First-principles data

Al(CH$_3$)$_2$ coadsorbed with a pre-existing acetylacetonate adlayer (2.5 acac per nm²) on an Al/Sc-terminated Al$_3$Sc(111) slab, 2.03 nm² cell, acac: acetylacetonate by rev-vdW-DF2 -> largest Al-C bond length inside the adsorbate 1.99 angstrom, internal C-H bond length of the adsorbate 1.10 angstrom
Al(C$_2$H$_5$)$_3$ on Al-terminated RuAl(100) with a preadsorbed CO density of 7.4 × 10¹⁴ cm⁻², simulation cell of 1.07 nm² in the surface plane by rev-vdW-DF2 (remark: the layer rearranges into a lower form than its reference) -> largest Al-C bond length inside the adsorbate 2.04 angstrom, longest carbon-carbon bond length in the adsorbate 1.54 angstrom
Al(CH$_3$)$_2$* on Al-terminated θ-CuAl$_2$(001) with 9.6 Cl* per nm² already present, simulation cell of 1.46 nm² in the surface plane by rev-vdW-DF2 (remark: the surface itself rearranges; the layer rearranges into a lower form than its reference; the layer has a lower arrangement that the search missed; may include a further rebuilding of the surface) -> largest Al-C bond length inside the adsorbate 1.96 angstrom, internal C-H bond length of the adsorbate 1.10 angstrom
Al(CH3)2 adsorbed on Al-terminated Al3Ta(110) precovered with 8.6 CH3O per nm², 1.4 nm² cell by rev-vdW-DF2 (remark: the surface itself rearranges; the layer rearranges into a higher form than its reference, and a lower one may exist; an adsorbed state may be short-lived; the layer has a lower arrangement that the search missed) -> largest Al-C bond length inside the adsorbate 2.00 angstrom, largest C-H bond length inside the adsorbate 1.11 angstrom
Al(acac)(CH$_3$)$_2$(ads) on Mo(111), acac: acetylacetonate by rev-vdW-DF2 -> largest Al-C bond length inside the adsorbate 2.17 angstrom